formula; system; functional; remark; defect-induced initial-state ΔEB(Zn 2p) for one atom at a distance of 1.5 Å from the defect center [eV]; defect-induced initial-state ΔEB(Ga 2p) for one atom at a distance of 1.6 Å from the defect center [eV]; defect-induced initial-state ΔEB(O 1s) for one atom at a distance of 2.3 Å from the defect center [eV]; defect-induced initial-state ΔEB(In 3d) for one atom at a distance of 2.3 Å from the defect center [eV]; defect-induced initial-state ΔEB(O 1s) for one atom at a distance of 2.6 Å from the defect center [eV]; defect-induced initial-state ΔEB(O 1s) for one atom at a distance of 2.8 Å from the defect center [eV]
non-crystalline Al2O3 layer over a non-crystalline InGa3Zn2O8 underlayer; "O vacancy (charge 0; 6.5 Å into the amorphous InGa3Zn2O8 from the interface; nearest its centre are Zn at 1.5 Å, Ga at 1.6 Å and O at 2.3 Å) in a stack"; PBEsol on HSE06 geometries; "atoms' shifts narrowly missed their lab check; one small model of the interface"; 0.53; 0.30; 0.27; 0.29; 0.83; 0.14